Formula  Symmetry  System  experiment  Method  Remark  Result
Y2FeC  Immm  -  -  DFT (PBEsol)  -  volume 20.1 Å³ per atom
ScAlN2  C2/m  on the lattice of GaAlN2  -  DFT (PBEsol)  without LO-TO splitting  highest zone-center phonon 806 cm⁻¹
CaIn2SiO6  Cc  -2.4% biaxial strain in the (001) plane  -  HSE06 hybrid DFT  -  calculated band gap 3.91 eV
ScSb2  P4/nmm, #129  -  -  PBEsol+SOC  -  calculated band gap 0.00 eV
In2Ga4Te5Se  Cm, #8  +3% (010) biaxial strain  -  HSE06+D3  -  longest distance from Se to its first shell of neighbours 2.667 Å; strain normal to the (010) plane -0.824 %
V2Pt3S6Se4  P3m1  -  -  rev-vdW-DF2  -  magnetic moment 0.15 μB per atom
LuF3  P63/m  on the lattice of NpF3  -  DFT (PBEsol)  -  mean distance to the nearest neighbour 2.297 Å; mean distance from the Lu site to its 9 nearest neighbours 2.383 Å
C9H5N  P-1, #2  -  -  RS-DDH  doubtful: the k-mesh, or the interpolation on it, may be too coarse  calculated smallest direct gap 5.525 eV
BaLaAlS4  P2_1/m, #11  -  -  DFT (PBEsol)  -  formation energy -1.87 eV per atom
Y6Fe4AgAu  I4/mmm  -  -  DFT (PBEsol)  -  volume 19.8 Å³ per atom
Ir3RuO8  Immm, #71  -  -  MACE-MPA-0 (machine-learned potential)  -  volume 11.1 Å³ per atom
MnRh5Cu2  I4/mmm  -  -  DFT (PBEsol)  -  volume 12.8 Å³ per atom
Zr5Se8Te2  P3m1, #156  -3% (0001) biaxial strain  -  r²SCAN+rVV10  -  volume 25.6 Å³ per atom
CaNiGa6  P4/mmm, #123  -  -  MACE-MPA-0 (machine-learned potential)  without LO-TO splitting  highest zone-center phonon 244 cm⁻¹
Mn2Ga2Si  P-3m1, #164  ISPIN = 1  -  DFT (PBEsol)  -  lattice constant a 3.973 Å; lattice constant c 4.958 Å; density 6.795 g/cm³; mean distance to the nearest neighbour 2.390 Å
chalcopyrite AgAlSe2  -  uniaxially strained by -1% along [001]  unstrained AgAlSe2 (chalcopyrite, I-42d): refractive index 2.47  HSE06 hybrid DFT  -  onset of strong absorption (10 per μm) 3.867 eV; reflectance at 589 nm 18.44 %; refractive index at 589 nm 2.505; extinction coefficient at 589 nm 0.000; refractive index at 193 nm 2.398; extinction coefficient at 193 nm 1.628